Calculated properties

SrCu2O2 [Fddd], Ga substituting for Cu, 1 in 12 by hybrid DFT (HSE06) (remark: doubtful: it includes the strain energy of another functional's geometry) → substitution energy 0.38 eV
Ni7 Ti6 [R-3m, #166], V_{Ti}[0] (15-fold site), 52-atom cell, Ti-rich growth conditions by DFT (r2SCAN) → formation energy 3.02 eV
Ag1 Cl6 Rb2 Rh1 [Fm-3m, #225] by MS-B86bl → hole mass (harmonic mean over directions) 2.821 m_e
Nb1 Re1 S4 [P-1, #2], atomically thin sheet, 1 layer thick by HSE06+D3(BJ) (remark: doubtful: this k-mesh is coarse for a metal) → ionization energy 6.32 eV